RbAg2VBr6 [P1]; r2SCAN+U+rVV10; effective hole mass along a direction tilted 3° from the c axis: 0.73 m0; hole effective mass along a direction 2° from [1−10]: 1.3 m0; hole effective mass along a direction 11° from [11−1]: 9.5 m0
monoclinic UI₂Br₂ [C2/c]; r2SCAN+rVV10; theoretical E_gap: 0.7 eV
Ba2IrAuC [P4/mmm]; r2SCAN; light transmittance τv of a 10 nm layer: 45 %; spectral width of the hyperbolic regime: 0.09 eV; average interband ε₂ between 800 and 2500 nm: 6.3
Zr3TiZn8 [R3m]; r2SCAN; titanium site moment: 1.37 μB
monoclinic C₆H₁₉N₄O₇P [P2₁]; HSE06; theoretical E_gap: 6.8 eV
trigonal Pd₂CsTe₃ [P-3m1]; r2SCAN+rVV10 shifted to the HSE06 gap; theoretical onset energy in excess of the band gap Eg: 0.26 eV; direct absorption edge (α = 10 μm⁻¹): 1.05 eV; α_direct at λ = 589 nm: 40 per μm; maximum theoretical PV efficiency for a 0.5-micrometer-thick absorber (direct absorption only): 20.4 %
monoclinic YCeBa₂O₆ [P2₁/c]; r2SCAN; net magnetization: 0.069 T; spin polarization at the Fermi level: -100 %
tetragonal PdRh₆Mn [P4/mmm]; r2SCAN; average Bader volume of Mn: 9.7 Å^3; average Bader volume of Rh: 14.5 Å^3; average Bader volume of Pd: 13.9 Å^3
triclinic C₁₂H₁₃N₇O₃ [P-1]; r2SCAN+rVV10 shifted to the HSE06 gap; 589 nm refractive index along an indicatrix axis inclined at 32° to a: 1.50; n(589 nm) at 29° from the b axis: 1.95; refractive index at 589 nm at 31° to the c axis: 1.97
Hf2FeNi9 [P4/mmm]; r2SCAN with spin–orbit coupling; spin magnetization μ₀M: 0.44 T
orthorhombic IrHf₃N [Cmcm]; r2SCAN; N(EF) including spin-orbit coupling: 0.36 per eV per atom; cohesive energy Ec including the spin-orbit interaction: 7.16 eV atom⁻¹
LaPdScSe3 [P21/m]; r2SCAN; 4p orbital population per Se atom (occupied states): 4.6; EF-referenced center of mass of the occupied Se 4p partial DOS: -3.56 eV
orthorhombic PdPbRbF₆ [Imma]; r2SCAN shifted to the HSE06 gap; direct absorption edge (α = 1 μm⁻¹): 3.21 eV; theoretical onset energy in excess of the band gap Eg: 0.18 eV; direct absorption edge (α = 10 μm⁻¹): 3.24 eV; α_direct at λ = 589 nm: 0.00 per μm; maximum theoretical PV efficiency for a 0.5-micrometer-thick absorber (direct absorption only): 2.6 %
orthorhombic BaCu₂(PO₄)₂·H₂O [P2₁2₁2₁]; r2SCAN; ΔE_hull: 0.0 meV atom⁻¹; cohesion energy: 4.91 eV atom⁻¹; density ρ: 4.26 g cm⁻³
Sc3MgNi [P21/m]; r2SCAN; magnetic moment: 0.0 Bohr magnetons per atom
HfAlB4 [P6/mmm]; r2SCAN; maximum ρλ over the transport axes: 12.9 ×10⁻¹⁶ Ω m²
Au4InSnSb2 [I4/mmm]; r2SCAN; unscreened intraband plasma energy: 8.63 eV; lowest of the three principal unscreened plasma energies: 8.15 eV; energy of the lowest plasmon mode: 10.13 eV; quasi-static Q_LSPR (−ε1/ε2) at 633 nm: 0.93; solar absorptivity of the opaque material: 16 %; light transmittance τv of a 10 nm layer: 14 %
LaAu4GaAl8 [I4/mmm]; r2SCAN; NN Au–Ga separation: 2.55 Å; NN Au–Al separation: 2.58 Å; NN La–Ga separation: 3.28 Å
monoclinic CeRbCl₅ [C2/c]; HSE06; theoretical minimum vertical gap between the valence and conduction bands: 2.96 eV; theoretical Eg (with SOC): 2.79 eV; theoretical smallest direct gap including spin–orbit coupling (SOC): 2.81 eV
hexagonal Zn₂Sr [P6₃/mmc]; r2SCAN; Drude plasma frequency: 4.04 eV; rms Fermi velocity ⟨v_F²⟩^(1/2): 5.43 ×10⁵ m/s; resistivity–mean free path product (ρλ): 17.5 ×10⁻¹⁶ Ω m²; minimum plasma energy ħω_p: 3.60 eV; plasma frequency along the direction where it is highest: 4.24 eV; figure of merit ρλ along the optimal transport axis: 16.5 ×10⁻¹⁶ Ω m²
triclinic C₈H₁₆Cl₂CuHg₂N₈ [P-1]; r2SCAN+rVV10; single-crystal elastic constant C44: 5.6 GPa; single-crystal elastic constant C55: 4.7 GPa; single-crystal elastic constant C66: 5.7 GPa; single-crystal elastic constant C14: 0.1 GPa; single-crystal elastic constant C15: -0.4 GPa; single-crystal elastic constant C16: 0.5 GPa
tetragonal Au₄CuSi [P4/mmm]; r2SCAN; ΔEf: 0.1 eV atom⁻¹
monoclinic Bi₂In₆Au [P2/m]; r2SCAN+rVV10; imaginary dielectric function ε2 (interband only) at 0.5 eV: 74; imaginary dielectric function ε2 (interband only) at 0.75 eV: 67; imaginary dielectric function ε2 (interband only) at 1 eV: 53; imaginary dielectric function ε2 (interband only) at 1.25 eV: 46; imaginary dielectric function ε2 (interband only) at 1.5 eV: 40; imaginary dielectric function ε2 (interband only) at 2 eV: 30
Tl2ErYS4 [P2/m]; r2SCAN+rVV10; E(VB) − E(VB−1): 0.85 eV